Computed values

[r²SCAN] (001) LaPtZn3 surface [Cmcm, orthorhombic], LaPtZn-terminated, with 2 Zn beneath: workfunction = 3.4 eV
[r²SCAN] MnNiAs [P-62m], (0001) surface, ending in Ni3As2 over Mn3As: workfunction = 5.1 eV
[r²SCAN] (001) ordered BeSnAs1.5P0.5 surface [C2, monoclinic], Sn-terminated, with As beneath: workfunction = 4.8 eV
[r2SCAN+rVV10] (101) Bi4Ca10O3 surface [I4/mmm, tetragonal], terminated by a half-occupied layer of CaO, with Ca beneath: workfunction = 2.7 eV
[r²SCAN] Fe2CoGe [F-43m], (100) surface, ending in FeGe over FeCo: workfunction = 4.1 eV
[r²SCAN] (11-21) CoGaU surface [P-62m, hexagonal], terminated by 2 Co, with 2 U beneath: workfunction = 3.2 eV
[r²SCAN] (100) MgTiZr2 surface [P4/mmm, tetragonal], MgTi-terminated, with 2 Zr beneath: workfunction = 3.6 eV
[r²SCAN] (110) Ba2IrO6Ti surface [Fm-3m, cubic], terminated by a half-occupied layer of O, with Ba2TiIrO2 beneath: workfunction = 4.9 eV
[r²SCAN] (001) AlAu4La2Zn3 surface [P-4m2, tetragonal], Zn-terminated, with 2 Au beneath: workfunction = 4.2 eV
[r²SCAN] (110) MoN2Ti surface [P4/mmm, tetragonal], MoN2Ti-terminated, with MoN2Ti beneath: workfunction = 3.4 eV
[r²SCAN] (0001) Mn6ScSn6 surface [P6/mmm, hexagonal], Sn-terminated, with 3 Mn beneath: workfunction = 4.7 eV
[r²SCAN] CoP3 [Im-3], (110) surface, ending in 2 P over Co2P2: workfunction = 5.2 eV
[r²SCAN] Sr3CaIr2O9 [P21/c], (001) surface, ending in half a plane of Sr2Ca2 over O, O, O, O, O, O, Sr2Ir2, O, O, O, O, O, O, Sr2Ir2, O, O, O, O, O, O and Sr2Ca2: workfunction = 2.4 eV
[r²SCAN] (10-11) CHf5N4 surface [R-3m, rhombohedral], Hf-terminated, with N, Hf, N, Hf and C beneath: workfunction = 3.7 eV
[r²SCAN] (010) LaNiO3 surface [Pnma, orthorhombic], LaO-terminated, with O beneath: workfunction = 2.8 eV
[r²SCAN] (010) Co4Ir5 surface [Immm, orthorhombic], terminated by Ir (out of Co2Ir), with 2 Co (out of Co2Ir), 3 Ir, Co2Ir, Co2Ir and 3 Ir beneath: workfunction = 4.7 eV
[r²SCAN] (110) NiPd4Sc5 surface [P4/mmm, tetragonal], NiPd4Sc5-terminated, with NiPd4Sc5 beneath: workfunction = 3.6 eV
[r²SCAN] CoCu3Al4 [P4/mmm], (100) surface, ending in CoCu3 over 4 Al: workfunction = 4.3 eV
[r²SCAN] (001) ordered CaIn0.5Ga0.5N surface [P4mm, tetragonal], Ga-terminated, with N beneath: workfunction = 5.3 eV
[r²SCAN] (111) α-Cr2Ti surface, terminated by a half-occupied layer of Cr, with Ti beneath: workfunction = 3.0 eV
[r²SCAN] IrSiTe [P21/c], (001) surface, ending in Te over Si: workfunction = 4.7 eV
[r²SCAN] (110) As2Ni4Zr surface [P42/mnm, tetragonal], Zr2As2-terminated, with 2 Ni beneath: workfunction = 3.8 eV
[r²SCAN] Sc2Te [Pnma], (100) surface, ending in Te over Sc: workfunction = 3.7 eV
[r²SCAN] (001) Co4Fe3Si surface [I4/mmm, tetragonal], terminated by 2 Co, with 2 Fe beneath: workfunction = 4.1 eV